compound, symmetry, system, method, result
molybdenum monocarbide, P-6m2, "added Cd atom, having replaced one C by kick-out, that C pushed off its site", DFT-r2SCAN, q_Bader(Cd) -0.02 e; atomic magnetic moment of cadmium 0 μB; defect relaxation volume 21.4 Å^3; nearest Cd–C separation 2.07 Å; nearest Cd–Mo separation 2.34 Å
Nb4N3, I4/mmm, "substitutional cadmium on the niobium site (CdNb), lowest-energy inequivalent site", DFT-r2SCAN, q_Bader(Cd) 0.59 e; atomic magnetic moment of cadmium 0 μB; defect relaxation volume 3.7 Å^3; nearest Cd–N separation 2.33 Å; nearest Cd–Nb separation 2.83 Å